Crystal	Space group	Case	Theory	Perpendicular relaxation of the outermost oxygen atoms away from the slab's central plane [Å]
triclinic Cd$_2$P$_2$O$_7$(010) surface	#2	outermost layer a half-occupied layer of O, subsurface O	DFT-r2SCAN	-0.07